DFT-LDA gives Ag₃Cu₂NiPb₂ (#38) (cell parameters taken from Ag₃Cu₂NiSn₂) a near-Fermi-level density of states (DOS, window half-width ≈ 0.2 eV) of 0.373 states/eV per atom.

r2SCAN+rVV10 gives ordered Mo₀.₇₅W₀.₂₅Te₂ (#44) (+2% (010) biaxial strain, out-of-plane dimension fixed) a mean distance to the closest neighbouring atom of 2.739 Å, a distance from tellurium to the closest atom in its first coordination shell of 2.737 Å and a longest Te bond length in the first coordination shell of 2.743 Å.

SevenNet-0 (machine-learned potential) gives SrRu₂HfO₆ (#225) an E_f of -1.39 eV atom⁻¹.

DFT (PBE) predicts that HfZr2TiO8 (Cmmm) (-1% biaxial strain in the (001) plane) has a static dielectric constant of 90.2.

LAK predicts that La₃Re₂O₁₀ (#12) (-0.75% equibiaxial strain in (001)) has a maximum site-projected spin moment of 0.352 Bohr magnetons.

PET-OMat-S (machine-learned potential) predicts that YbZn2Sb2 (P-3m1) (remark: doubtful: it relaxed to a cell whose proportions differ from the given one's by over 8%) has a G_Hill of 15.09 GPa, an isotropic Young's modulus in the Voigt–Reuss–Hill (VRH) scheme of 41.58 GPa, an elastic constant C11 of 77.11 GPa, an elastic constant C12 of 61.80 GPa, an elastic constant C13 of 35.44 GPa and an elastic constant C33 of 92.67 GPa.

SevenNet-l3i5 (machine-learned potential) predicts that LiAlTi₂O₆ (#25) has a volume per atom of 13.3 A^3/atom.

LAK gives Mo₃ReS₅Se₃ (#156) (+1.6% equibiaxial strain in (0001)) a net magnetic moment μ of 0.08 Bohr magnetons per atom.

DFT (PBEsol) gives a 2D sheet of ZrSnTe₄ an E_vac − E_F of 5.24 eV.

DFT (PBE) predicts that potassium metagermanate (#15) has an avg. NN distance at the Ge site (3 neighbors) of 1.716 Å.

DFT-LDA predicts that Mn₃PtN (#115) (remark: doubtful: it includes the strain energy of another functional's geometry) has an E_f of -0.53 eV atom⁻¹.

In experiments on HfO2 (PbCl2 type, Pnma), the bulk modulus is 340 GPa. r2SCAN meta-GGA predicts that tetragonal hafnium oxide has a bulk elastic modulus of 201 GPa.